| Compound | Case | Functional | Mean formation energy per adsorbate (17.1 per nm², against F2(g)) [eV] | Mean formation energy per adsorbate (18.0 per nm², against F2(g)) [eV] |
|---|---|---|---|---|
| an adlayer of atomic F on Mo(321) | 1.11 nm² cell | rev-vdW-DF2 | -3.82 | -3.75 |